DFT results

Compound & System & Method & Remark & ¹⁷O QCC (C_Q) [MHz] \\
\hline
a-InGaZnO4 & O atom (bonded to 2 In, 1 Ga and 1 Zn; 1.85 Å from the defect) at interstitial H (charge +1; as a hydroxyl; nearest metals Zn at 2.2 Å, In at 2.6 Å, Ga at 2.7 Å, In at 2.8 Å and Ga at 2.9 Å) & HSE06 on r2SCAN geometries & such values missed their lab check; a learned potential made the glass & -3.94 \\